Calculated properties

hexagonal Ti₅Si₃
functional: DFT (r2SCAN)
density: 4.38 g/cm³
energy above competing phases: -38 meV/atom
cohesive energy: 5.47 eV/atom
states at Fermi level: 0.49 per eV per atom
measured: density = 4.32 g/cm³ (pycnometry)

Li₂HgGeO₄ [No. 121]
functional: AMSET without the carriers' screening of phonons (r2SCAN's bands fitted to HSE06's, with spin-orbit coupling)
mobility of electrons at 600 K by AMSET: 17 cm²/(V s)
peak power factor with electrons at 600 K by AMSET: 1.9 μW/(cm K²)
Seebeck coefficient with 10¹⁹ electrons per cm³ at 600 K by AMSET: -238 μV/K
peak figure of merit with electrons at 600 K for an assumed lattice: 0.10
mobility of electrons at 600 K by AMSET along the second-best axis: 17 cm²/(V s)
rate at which polar phonons scatter electrons in the pure crystal at 600 K: 288.8 per ps

LiTl4F5 [I4/m]
functional: r2SCAN+rVV10
shear modulus: 15 GPa
Young's modulus: 39 GPa

Fe₂GeO₄ [No. 227], temperature: 300, grain: 1
functional: Boltzmann equation in the hybrid HSE06
remark: without scattering by spins, k-mesh untested
mean lattice thermal conductivity at 300 K by the Boltzmann equation in HSE06: 11.50 W/(m K)
lattice thermal conductivity in its worst direction at 300 K by the Boltzmann equation in HSE06: 10.76 W/(m K)
ratio of the best direction's lattice thermal conductivity to the worst's at 300 K by the Boltzmann equation in HSE06: 1.10
mean lattice thermal conductivity in grains of 1 nm at 300 K by the Boltzmann equation in HSE06: 1.51 W/(m K)

Y₂O₂Te (201) [No. 15]
functional: DFT (r2SCAN)
surface energy: 0.86 J/m2

Ta4N5 [I4/m], (001) surface
functional: DFT (PBEsol)
work function: 3.14 eV

Hf2NiAs [P21/m], (10-1) surface, no spin
functional: r2SCAN+rVV10
work function: 4.31 eV

Ag2ZrTeO6 [R-3]
functional: DFT (r2SCAN)
density: 7.18 g/cm³
energy above competing phases: 3 meV/atom
cohesive energy: 4.66 eV/atom

Ti₃GeO₈ [No. 10]
functional: hybrid DFT (HSE06)
static dielectric constant: 113.6

Lu₃CuGeSe₇ [No. 173]
functional: r2SCAN+rVV10
lattice thermal conductivity in its best direction at 300 K by the Boltzmann equation in r2SCAN: 1.01 W/(m K)

antiperovskite Mn4N [Pm-3m]
functional: DFT (r2SCAN)
shear modulus: 92 GPa
Young's modulus: 224 GPa

Sr2PrInTe5 [Cmc21]
functional: r2SCAN+rVV10
formation energy: -1.49 eV/atom

CaBi₂Se₄ (calcium bismuth selenide) [No. 62], temperature: 300
functional: DFT (r2SCAN)
lattice thermal conductivity in its best direction at 300 K by the Boltzmann equation in r2SCAN: 0.91 W/(m K)
mean lattice thermal conductivity with one isotope of each element at 300 K by the Boltzmann equation in r2SCAN: 0.65 W/(m K)
share of the heat-carrying phonons' scattering that is by four-phonon collisions at 300 K by the Boltzmann equation in r2SCAN: 9.3 %
free path beyond which half of the heat is carried at 300 K by the Boltzmann equation in r2SCAN: 5.4 nm
lattice thermal conductivity along a at 300 K by the Boltzmann equation in r2SCAN: 0.51 W/(m K)
lattice thermal conductivity along b at 300 K by the Boltzmann equation in r2SCAN: 0.91 W/(m K)

Ni₅Al₂Ge (nickel aluminum germanide) [No. 65]
functional: DFT (r2SCAN)
formation energy: -0.46 eV/atom

Sc₄Cr₂O₉ (scandium chromium oxide) [No. 165], (011̄2) surface
functional: DFT (r2SCAN)
ionization potential: 4.39 eV

Mg2PN3 [Cmc21]
functional: G0W0 from r2SCAN
computed least direct gap by G0W0 with spin-orbit coupling: 6.60 eV
computed excess of the least direct gap over the band gap by G0W0 with spin-orbit coupling: 0.77 eV

Ag₂MoO₄ (silver molybdenum oxide) [No. 227]
functional: DFT (r2SCAN)
formation energy: -1.32 eV/atom
measured: formation enthalpy = -1.241 eV/atom

As₂Te₂Se [No. 166]
functional: HSE06+D3
volume: 24.7 Å³/atom

AgPbSbS3 [P21/c]
functional: DFT (r2SCAN)
bulk modulus: 32 GPa

Na₂ZrTeO₆ (100) [No. 14]
functional: DFT (r2SCAN)
surface energy: 1.41 J/m2

Cs₂MnTe₂ (cesium manganese telluride) [No. 72]
functional: r2SCAN+rVV10
density: 4.47 g/cm³
energy above competing phases: -33 meV/atom
cohesive energy: 3.12 eV/atom

MgZn2BeO4 [I-42m]
functional: Boltzmann equation in r2SCAN
share of the lattice thermal conductivity that is tunnelling between modes at 300 K by the Boltzmann equation in r2SCAN: 1.12 %
ratio of the best direction's lattice thermal conductivity to the worst's at 300 K by the Boltzmann equation in r2SCAN: 1.15
lattice thermal conductivity in its worst direction at 300 K by the Boltzmann equation in r2SCAN: 26.21 W/(m K)
mean width of the phonons, as a share of their frequency, at 300 K by the Boltzmann equation in r2SCAN: 0.72 %
mean lattice thermal conductivity at 300 K by the Boltzmann equation in r2SCAN: 28.88 W/(m K)
mean lattice thermal conductivity in r2SCAN at 300 K in grains of 20 nm: 8.09 W/(m K)

Zr₂B (zirconium boride) [No. 166]
functional: DFT (r2SCAN)
formation energy: -0.50 eV/atom

TlCuTiS3 [Cmc21]
functional: hybrid DFT (HSE06)
computed least direct gap: 1.32 eV

MgCoZr(PO₄)₃ [No. 161]
functional: r2SCAN+U
bulk modulus: 114 GPa

intermetallic SrCdIn₄ [No. 63]
functional: DFT (r2SCAN)
volume: 27.4 Å³/atom

CaBi₂O₆ (calcium bismuth oxide) [No. 162]
functional: hybrid DFT (HSE06)
magnetic moment: 0.00 μB/atom

Y2V3O9 [P21]
functional: r2SCAN+U with the gap of HSE06, with independent particles
film's extinction coefficient k at 248 nm: 0.86
film's refractive index n at 248 nm: 2.81

Ba₄ZrO₆ (barium zirconium oxide) [No. 167], (123̄2) surface
functional: DFT (r2SCAN)
surface energy: 0.75 J/m2

intermetallic Mg₂Pt₂Ga [No. 71]
functional: G0W0 from r2SCAN
lifetime of electrons at 2 eV by G0W0: 7.1 fs
inelastic mean free path of electrons at 2 eV by G0W0: 6.4 nm
inelastic mean free path of electrons at 5 eV by G0W0: 2.3 nm
lifetime of holes at 2 eV by G0W0: 12.4 fs
inelastic mean free path of holes at 2 eV by G0W0: 5.6 nm

SrZnFe(PO₄)₂ [No. 2]
functional: Boltzmann equation in r2SCAN+U
remark: without scattering by spins
ratio of the best direction's lattice thermal conductivity to the worst's at 300 K by the Boltzmann equation in r2SCAN+U: 1.28
lattice thermal conductivity in r2SCAN+U at 300 K in the worst direction: 2.01 W/(m K)
mean lattice thermal conductivity at 300 K by the Boltzmann equation in r2SCAN+U: 2.32 W/(m K)

Zn2BeO3 [Imm2]
functional: DFT (r2SCAN)
magnetic moment: 0.00 μB/atom